{"compound": "sudburyite (PdSb)", "space_group": "P63/mmc", "system": "(10-10) surface, 10.5 Å film", "method": "DFT (LDA)", "surface energy [J m⁻²]": 0.98}
{"compound": "TiTa2Al9", "space_group": "C2/m, no. 12", "method": "DFT (LDA)", "calculated band gap E_g [eV]": 0.00}
{"compound": "Rb2MnHgF6", "space_group": "Fm-3m", "method": "DFT-r2SCAN", "highest spin magnetic moment among all atomic sites [μ_B]": 2.931}
{"compound": "VSe2", "space_group": "P-3m1, no. 164", "system": "sheet, 3 layers thick", "method": "DFT (LDA)", "DOS within ~0.2 eV of E_F [states/eV per atom]": 0.771, "highest spin magnetic moment among all atomic sites [μ_B]": 0.000}
{"compound": "GaScIn2O6", "space_group": "R3", "method": "MACE-MPA-0 (machine-learned potential)", "atomic volume [Å3/atom]": 12.1}
{"compound": "Pb6S5Se", "space_group": "P-3m1", "system": "(10-10) surface, 7.3 Å film", "method": "DFT-PBEsol", "ionization potential (IP) [eV]": 5.11}
{"compound": "TiW", "space_group": "Cmmm", "system": "(010) surface, 13.7 Å film", "method": "optB88-vdW", "work function [eV]": 4.75}
{"compound": "Ag2NiSn", "space_group": "P4/nmm, no. 129", "system": "Cd on the Ag site (13-fold site), 25% Cd doping", "method": "DFT-r2SCAN", "lattice parameter along the a axis [Å]": 4.322, "c lattice constant [Å]": 7.309, "average distance from the dopant site to its 13 nearest neighbors [Å]": 2.941, "relative change in volume per atom [%]": 2.740}
{"compound": "PtGa4", "space_group": "Ccce, no. 68", "method": "DFT-PBEsol", "formation energy from the elements [eV/atom]": -0.31}
{"compound": "ordered Hf0.5Zr0.5Se2", "space_group": "C2/m, no. 12", "system": "sheet, 2 layers thick", "method": "DFT (LDA)", "ionization potential (IP) [eV]": 5.66}
{"compound": "A-type Y2O3(11-20) slab", "system": "7.3 Å thin film", "method": "DFT-PBE", "calculated band gap E_g [eV]": 2.73, "lab value": "bulk Y2O3 (Ia-3): band gap = 5.6 eV (approximate value)"}
{"compound": "BaHCl", "system": "(100) film, t ≈ 9 Å, outermost Ba atoms replaced with Pb", "method": "LAK", "ionization potential (IP) [eV]": 5.15}